Simulation summary

Compound & Symmetry & Case & Theory & Average volume per atom [A^3/atom] \\
\hline
AlBP2 & P3m1 & -1% biaxial strain in the (11-20) plane & PET-OMat-S (machine-learned potential) & 16 \\
ordered Rb0.25K0.75Br & Pm-3m & - & PET-OMAD-S (machine-learned potential) & 37 \\
zinc-blende SiGe & F$\bar{4}$3m, no. 216 & -0.5% (001) biaxial strain & CHGNet 0.3.0 (machine-learned potential) & 22 \\
trigonal NbMoCN & P3m1, no. 156 & - & AM05 & 11 \\